Computed values

DFT-r2SCAN run on Zr3V2Ga3 (space group P63/mcm) finished: zirconium electric field gradient (V_zz) = -5.99 ×10²¹ V/m², quadrupole asymmetry parameter for zirconium = 0.21, absolute value of eQV_zz/h at the zirconium nucleus = 25.5 MHz, highest Zr NQR frequency = 7.58 MHz, vanadium electric field gradient (V_zz) = -3.38 ×10²¹ V/m², quadrupole asymmetry parameter for vanadium = 0.07
r2SCAN+rVV10 run on Rb2TlNpSe4 (space group P2/m, #10) finished: total magnetic moment per atom = 0.0 μB/atom
r2SCAN+U run on HfWO4 (space group Cmmm, #65) finished: hole effective mass along [010] = 1.4 m_0, hole effective mass along the a axis = 1.6 m_0, c-axis hole effective mass = 2.5 m_0
DFT-r2SCAN run on La2Au3Sn6 (space group I4mm, #107) finished: E_f = -0.5 eV atom⁻¹